Task: estimate the r2SCAN+rVV10 result for BiAgBaSe3 (space group P21/m) (at T = 300 K).
Answer: ω at 50% κph accumulation 23 1/cm and ω at 90% κph accumulation 73 1/cm

Task: estimate the r2SCAN+rVV10 result for C3H4KN7O (space group P21) (remark: without LO-TO splitting).
Answer: top zone-centre optical mode 3493 1/cm

Q: What does r²SCAN give for LaMg2ZnP3 (space group P63/mmc)?
A: The phonon cut-off frequency ν_max is 423 1/cm, the phonon band centre is 209 1/cm, the Debye temperature θD from the average phonon frequency is 402 K, the largest phonon DOS gap is 9 1/cm, the zero-point vibrational energy is 38.9 meV atom⁻¹ and the specific heat capacity at constant volume cV (T = 298 K) is 0.458 J/(g K).

Q: What does r2SCAN+U give for orthorhombic perovskite CoNaF3?
A: The specific heat capacity at constant volume cV (T = 298 K) is 0.788 J/(g K).

Task: estimate the HSE06 + spin-orbit coupling result for holes in CuAlCOCl4 (space group P-1) (remark: The holes are so heavy that they may hop rather than move in bands, which the calculation assumes).
Answer: peak thermoelectric power factor per relaxation time at room temperature 4.1 ×10¹⁰ W/(m K² s), peak thermoelectric power factor per relaxation time at 600 K 4.2 ×10¹⁰ W/(m K² s) and peak thermoelectric power factor per relaxation time at 900 K 4.1 ×10¹⁰ W/(m K² s)

Task: estimate the r2SCAN+U result for CoNiMg14O16 (space group Pmmm).
Answer: phonon cut-off frequency ν_max 691 1/cm, maximum ωLO(Γ) 688 1/cm, phonon band centre 390 1/cm, Debye temperature θD from the average phonon frequency 748 K, largest phonon DOS gap 0 1/cm and zero-point vibrational energy 72.5 meV atom⁻¹

Q: What does r2SCAN+rVV10 and PBEsol+U give for Ga2MnTeSe3 (space group P1) (remark: signs depend on the cell's orientation)?
A: The piezo coefficient d11 is 1.3 pC/N, the piezo coefficient d12 is -0.7 pC/N, the piezo coefficient d13 is -0.5 pC/N, the piezo coefficient d14 is -1.5 pC/N, the piezo coefficient d15 is -0.8 pC/N and the piezo coefficient d16 is -0.1 pC/N.

Task: estimate the r²SCAN result for PrCl2F (space group P63/mmc).
Answer: valence band edge slope dE_v/dT at room temperature with fixed lattice parameters 0.51 meV/K, ZPR_v at fixed lattice constants 159 meV and electron–phonon renormalisation of the valence band maximum at room temperature with fixed lattice parameters 256 meV

Task: estimate the r2SCAN+rVV10 result for TlPrTe2 (space group R-3m).
Answer: mean onsite force constant of the thallium atoms 25 N/m, mean onsite force constant of the praseodymium atoms 90 N/m and mean onsite force constant of the tellurium atoms 66 N/m

Task: estimate the r²SCAN result for β-tin tetraborate (remark: signs depend on the cell's orientation).
Answer: piezo coefficient d15 3.4 pC/N, piezo coefficient d24 15.9 pC/N, piezo coefficient d31 0.6 pC/N, piezo coefficient d32 2.8 pC/N and piezo coefficient d33 1.0 pC/N

Q: What does r²SCAN give for IrGeP (space group Pmn21) (at 600 K)?
A: The a-axis lattice thermal conductivity is 13 W/(m K), the lattice thermal conductivity along [010] is 12 W/(m K) and the κL along c is 14 W/(m K).

Q: What does HSE06 + spin-orbit coupling give for InSrAsO (space group P63mc)?
A: The thermopower of the undoped material at 900 K assuming DOS-proportional scattering is -878 μV K⁻¹.

Q: What does r²SCAN give for beryllium sulfide (BeS) (space group R3m)?
A: The static dielectric constant ε0 is 7.1.

Task: estimate the r2SCAN+rVV10 result for SnIn2MgAs4 (space group I-42m) (at T = 600 K).
Answer: ω at 50% κph accumulation 32 1/cm and ω at 90% κph accumulation 78 1/cm

Task: estimate the r²SCAN result for Sc3InN2 (space group P63/mmc).
Answer: E_f -1.64 eV atom⁻¹

Task: estimate the r²SCAN result for Pd2YSi2 (space group I4/mmm).
Answer: plasma energy ħω_p 5.6 eV, rms Fermi velocity 0.70 ×10⁶ m/s, Fermi-level density of states g(EF) summed over spin 0.41 per eV per atom, total e–ph coupling constant 0.38, transport e-ph coupling strength (λtr) 0.40 and phonon energy at which the cumulative transport electron-phonon coupling reaches half its total 15 meV